At the PBE level, the (11-20) surface of InAlPSb (R3m) (8.6 Å film) shows a computed minimum direct band gap of 1.105 eV.
According to PET-OMAD-S (machine-learned potential), vanadium substituting for titanium in Ti2CGe MAX phase (1 in 16) has a ΔE_sub of 0.67 eV.
At the LDA level, the (111) W surface (10.1 Å film) shows a surface energy of 3.97 J/m2. When W (Im-3m) is measured, the mean surface energy is 2.9 J/m² (crystal-vapour).
According to rev-vdW-DF2, a freestanding sheet of monoclinic CrPS4 (#12) (1 layer) has an ionization energy of 5.86 eV.
According to PBE+D3(BJ), a neutral Pt vacancy (next to 2 S, 3 Se and 1 Te) in Pt2SSe2Te (Pm) (24-atom cell) has a N(E) within ~0.4 eV of E_F of 0.346 states/eV per atom.
According to PBE0, the neutral point defect V(S) in rhombohedral PbSnSTe (#160) (28-atom cell) has a computed electronic gap between occupied and empty levels of 0.996 eV.
At the MACE-MPA-0 (machine-learned potential) level, a sheet of α-TiNI (Pmmn) (1 layer) (remark: doubtful: it includes the strain energy of another functional's geometry) shows a formation enthalpy of -1.27 eV atom⁻¹.
At the r2SCAN level, the (11-20) rhombohedral Sc3InN4 surface (#166) (6.4 Å film) shows an ionization energy of 4.09 eV.
At the EAM (force field) level, Ti2AgCu (P4mm) (remark: doubtful: it relaxed to a cell whose proportions differ from the given one's by over 8%) shows an average volume per atom of 16.4 Å^3/atom.
At the PET-OMat-S (machine-learned potential) level, trigonal NbSiC2 (#156) shows a formation enthalpy of 0.06 eV atom⁻¹.
At the HSE06@PBE level, monoclinic HfCl4 (#13) shows a computed electronic band gap of 5.45 eV.
According to PBEsol, the (001) tetragonal Na4IrO4 surface (#87) (4.7 Å film) has an average nearest-neighbor distance of 2.073 angstrom, a z_max − z_min of the slab's atomic positions of 2.305 angstrom and a minimum nearest-neighbour distance of 1.920 angstrom.
According to r2SCAN+rVV10, the point defect Cl(O) in tetragonal scheelite BiVO4 (#88) (6.25% Cl) has a total magnetization of the cell of 1 Bohr magnetons.
At the r2SCAN level, the (100) surface of SiGe (Pmma) (9.8 Å film, hydrogen-capped) (remark: doubtful: it includes the strain energy of another functional's geometry) shows a surface formation energy with respect to the bulk and H2 molecules of 0.238 J/m2.
According to PET-OMat-S (machine-learned potential), a neutral Br-on-I antisite in LaIBr (P-6m2) (24-atom cell, from the pure elements) (remark: doubtful: it includes the strain energy of another functional's geometry) has a defect formation energy of -0.67 eV.
At the PBEsol level, the (010) surface of NaCd (Pmmn) (7.8 Å film) shows a computed electronic band gap of 0.00 eV.